Calculated properties

VNb2C2 (C2/m, monoclinic)
functional: DFT (r2SCAN)
volume: 12.2 Å³ per atom

TmNdTe3 (Pnma, orthorhombic)
functional: hybrid DFT (HSE06)
remark: 4f levels left out
computed least direct gap: 0.50 eV